DFT results

At the r²SCAN+rVV10 level, the etch step (*N)3Si(NH2) + HF(g) + HF(g) → (*N)3SiF + HF(g) + NH3(g) (HF replacing NH2, with a second HF as the proton's relay) on amorphous Si3N4 functionalized with NH2 (4.3/nm²) and NH (4.3/nm²) (at the Si that starts bonded to N at 1.72, N at 1.75, N at 1.77 and N at 1.77 Å, whose 1.72 Å bond breaks, 1.16 nm² cell) (remark: one patch of a glass that a learned potential made; one site of one small amorphous model; the saddle covers only a later part of the step; the surface is metastable, as it has a lower form) shows a theoretical thin-slab energy gap at the reaction saddle point, taking surface states into account of 3.62 eV.
According to HSE06-D3(BJ)//r²SCAN+rVV10, the etch step (*Si)2(*SiF)Si• + NF3(g) → (*Si)2(*SiF)SiF + NF2(g) (the dangling bond taking F from NF3) on silicon (100) surface in the 2×1 reconstruction with one fluorine atom at each end of every dimer (1.18 nm² cell) (remark: its k-points omit Γ, so the gap may be too wide) has a theoretical Eg of the thin slab before reaction, surface states included of 1.44 eV, a slab valence band maximum (VBM) including surface states, relative to vacuum, before reaction of -6.73 eV, a position of the slab's lowest empty level prior to reaction, with the vacuum level set to zero of -5.29 eV, a theoretical thin-slab energy gap at the reaction saddle point, taking surface states into account of 1.27 eV, a theoretical thin-slab E_gap incl. surface states after reaction and desorption of any volatile product of 1.88 eV and an E_HOMO of the reacted slab (E_vac = 0, any gas product removed) of -7.14 eV.